First-principles data

Formula; Case; Theory; Remark; Mean ICOHP in the starting surface of the nickel–silicon back bonds that remain intact, surface Ni subsequently bonded to 1 added N [eV]; Average Ni-Si back-bond ICOHP after surface modification (unbroken bonds, surface Ni with 1 added N) [eV]
(010) surface of NiSi (indexed in Pnma with b as the shortest axis), initially clean, following adsorption of 10.6 nitrogen atoms per nm²; periodic surface cell, 1.13 nm² in area; r2SCAN+rVV10; "a rebuilt layer, which a real surface needn't reach; from a provisional projection; the starting surface has a lower form"; -1.93; -1.83